r2SCAN gives orthorhombic In8Mg3Ca3 [Immm, No. 71] a hyperbolic bandwidth of 0.00 eV and a mean ε2 over 800–2500 nm (interband only, no Drude term) of 38.

r2SCAN gives orthorhombic Ga2Cu5Ca [Immm, No. 71] a shortest Cu–Ga bond length of 2.43 Å and a shortest Ca–Ga bond length of 3.04 Å.

r2SCAN predicts that Na2MnCr2Se6 [C2/m] has a magnetic ordering temperature in the mean-field approximation of 270 K, a Curie–Weiss θ of 266 K and a total magnon bandwidth W_mag of 79 meV.

r2SCAN gives monoclinic Cr4Ta2C3As3 [C2/c, No. 15] a Cr spin moment magnitude (with SOC) of 2.20 μ_B.

r2SCAN+U predicts that triclinic CoNa4O4 [P-1, No. 2] has a B/G of 2.08, a longitudinal sound velocity vL of 5.68 km/s, a S-wave velocity VS of 3.08 km/s, a vm of 3.43 km/s, a Debye temperature θD of 430 K and a minimum lattice thermal conductivity of 1.2 W/(m·K).

r2SCAN gives Y4GeSe3 [I4/mmm] an electronic DOS at the Fermi energy of 0.33 per eV per atom.

HSE06 gives Mg30TiVO32 [P4/mmm] a calculated energy band gap of 1.89 eV.

r2SCAN gives orthorhombic MnCaOSe [Cmc21, No. 36] a relative change in magnetic moment per unit volumetric strain, (dM/M)/(dV/V) of 0.16 and a bulk modulus under hydrostatic loading of 64.9 GPa.

r2SCAN predicts that LaSiAs3 [Pna21] has a shortest Si–As bond length of 2.31 Å, a shortest As–As bond length of 2.50 Å and a shortest La–As bond length of 3.08 Å.

r2SCAN+rVV10 predicts that orthorhombic CuTl2LiCl4 [Fddd, No. 70] has an electric field gradient Vzz at Cu of -0.42 ×10²¹ V/m², an electric field gradient asymmetry η at the copper nucleus of 0.06, a magnitude of e²qQ/h at the Cu site of 2.21 MHz, a highest NQR transition frequency for Cu of 1.11 MHz, an electric field gradient Vzz at Cl of 6.80 ×10²¹ V/m² and an electric field gradient asymmetry η at the chlorine nucleus of 0.26.

r2SCAN gives Pt4Ag2Au5 [P-1] an electronic DOS at the Fermi energy of 0.38 per eV per atom.

HSE06 predicts that PaU4O10 [I4/m] has a maximum absolute site-projected moment within U spheres of 1.86 μ_B and a maximum absolute site-projected moment within Pa spheres of 0.17 μ_B.

r2SCAN predicts that BaMgRu2O8 [P-3] has an electric field gradient Vzz at Ba of -10.8 ×10²¹ V/m², an electric field gradient asymmetry η at the barium nucleus of 0.00, a magnitude of e²qQ/h at the Ba site of 61.9 MHz, a highest NQR transition frequency for Ba of 31.0 MHz, an electric field gradient Vzz at Mg of -0.50 ×10²¹ V/m² and an electric field gradient asymmetry η at the magnesium nucleus of 0.00.

r2SCAN predicts that orthorhombic In8Mg3La3 [Immm, No. 71] has an In 5p orbital occupancy per atom of 2.3 and a band center ε_5p − EF of occupied In states of -2.75 eV.

r2SCAN+U predicts that tetragonal TiFeSr3O7 [I4mm, No. 107] has a lightness (L*) of 49, a CIELAB a* of -1, a color parameter b* of -6 and a colour coordinate C* (CIELAB) of 6.

r2SCAN predicts that rhombohedral Co8MnTi2Hf [R3m, No. 160] (remark: metallic, and in good metals electrons carry most of the heat) has a B/G of 2.57, a longitudinal sound velocity vL of 5.56 km/s, a S-wave velocity VS of 2.82 km/s, a vm of 3.16 km/s, a Debye temperature θD of 404 K and a minimum lattice thermal conductivity of 1.1 W/(m·K).

r2SCAN predicts that cubic AlW [Fd-3m, No. 227] has an interband imaginary permittivity ε″ at 3 eV of 14 and an interband imaginary permittivity ε″ at 5 eV of 14.

r2SCAN+rVV10 gives tetragonal Bi4SnSr2 [I4/mmm, No. 139] a mean Bader effective charge QB of Sr of 1.36 e, a mean Bader effective charge QB of Sn of -0.36 e and a mean Bader effective charge QB of Bi of -0.59 e.

r2SCAN gives orthorhombic Zn6ZrMg5 [Cmmm, No. 65] a ρλ along the worst axis of 19.6 ×10⁻¹⁶ Ω m².

HSE06 predicts that rhombohedral SnHf2C [R-3m, No. 166] has a calculated energy band gap of 0.00 eV.

r2SCAN + spin-orbit coupling gives perovskite ZnKF3 a valence-band spin splitting Δv of 0.00 meV, a valence-band spin-splitting coefficient α of 0.00 eV Å, a spin-splitting energy ΔE (CB) of 0.00 meV and a CB spin-splitting coefficient α of 0.00 eV Å.

r2SCAN+rVV10 gives trigonal MnCdMgTe3 [P3m1, No. 156] an electric field gradient Vzz at Mn of -0.128 ×10²¹ V/m², an electric field gradient asymmetry η at the manganese nucleus of 0.69, a magnitude of e²qQ/h at the Mn site of 1.02 MHz and a highest NQR transition frequency for Mn of 0.286 MHz.

HSE06 predicts that orthorhombic FrLiCm2O4 [Cmcm, No. 63] has a calculated energy band gap of 4.00 eV.

r2SCAN gives rhombohedral IrTi2N [R-3m, No. 166] a magnitude of e²qQ/h at the N site of 0.065 MHz and a highest NQR transition frequency for N of 0.049 MHz.